Calculated properties

HSE06 predicts that near-interfacial O_i defect in an a-HfO2/a-SiO2 stack (located 5.0 Å inside the amorphous SiO2 layer from interface 1, coordinated by 1 O + 1 Si at charge 0 and by 2 Si at charge -2) (remark: one site in one model; a metastable level; this method missed its lab check) has a -1/-2 trap level above the valence band edge of amorphous SiO2 of 4.27 eV and a CTL (-1/-2) depth below the a-SiO2 CBM of 3.20 eV.